Calculated properties

tetragonal RuCu4Al5 (P4/m) | LDA | ΔE_f: -0.36 eV atom⁻¹
Co3PtNi2 (P3m1) | r²SCAN | ΔE_f: 0.04 eV atom⁻¹
rhombohedral Sr2PtPd3 (R-3m) | PBEsol | ΔE_f: -0.68 eV atom⁻¹
trigonal Pt3Li2 (P-3m1) | HSE06 | ΔE_f: -0.56 eV atom⁻¹
monoclinic CsRbH2S2 (Pm) | MACE-MPA-0 (machine-learned potential) | ΔE_f: -0.83 eV atom⁻¹
tetragonal ZnAu2Al (P4/mmm) | rMS-RPBEl | ΔE_f: -0.34 eV atom⁻¹
cubic NaCaCdSb (F-43m) | HSE06 | ΔE_f: -0.53 eV atom⁻¹
trigonal SrLaPd2Sb2 (P-3m1) | r2SCAN+rVV10 | ΔE_f: -1.15 eV atom⁻¹
hexagonal AlNi2In (P6_3/mmc) | r2SCAN+rVV10 | ΔE_f: -0.36 eV atom⁻¹
cubic Sr3BiBr3 (Pm-3m) | PET-OMAD-S+D3(BJ) (machine-learned potential) | ΔE_f: -1.88 eV atom⁻¹
Ta2C (P-31m) | r²SCAN | ΔE_f: -0.67 eV atom⁻¹; vs expt.: Ta2C (P-3m1): formation enthalpy -51 kcal/mol, or -0.737 eV/atom (298 K)
Au3VSe4 (P-43m) | PBEsol | ΔE_f: -0.22 eV atom⁻¹
BaLuO6I (P312) | BLYP | ΔE_f: -1.92 eV atom⁻¹
tetragonal YZr2Ni2 (I4/mmm) | r²SCAN | ΔE_f: -0.25 eV atom⁻¹
cubic K2HgSe (Fm-3m) | PBEsol | ΔE_f: -0.75 eV atom⁻¹
orthorhombic RuW3O8 (Immm) | r²SCAN | ΔE_f: -1.89 eV atom⁻¹
Hf2Sn2Te5S3 (P1) | r2SCAN+D3(BJ) | ΔE_f: -0.76 eV atom⁻¹
LaAu5 (P6/mmm) | optB88-vdW | ΔE_f: -0.43 eV atom⁻¹
orthorhombic Cs2CaTeS (Ima2) | PBEsol | ΔE_f: -1.36 eV atom⁻¹
Ag2LaCu (F-43m) | HSE06 (remark: doubtful: it includes the strain energy of another functional's geometry) | ΔE_f: -0.13 eV atom⁻¹
hexagonal Pt2AsTe (P-6m2) | SCAN | ΔE_f: -0.30 eV atom⁻¹
tetragonal Ca2MgNAs (P4/mmm) | HSE06 | ΔE_f: -1.05 eV atom⁻¹
BaSb2B2O7 (R32) | RPA@r2SCAN (remark: doubtful: it includes the strain energy of another functional's geometry) | ΔE_f: -2.29 eV atom⁻¹
tetragonal Pb4CdTeSe4 (I4/m) | PBEsol | ΔE_f: -0.47 eV atom⁻¹